We ran r²SCAN+rVV10+SOC on Zr2ZnAl (space group Amm2) and found that its calculated VBM–CBM gap is 0.00 eV.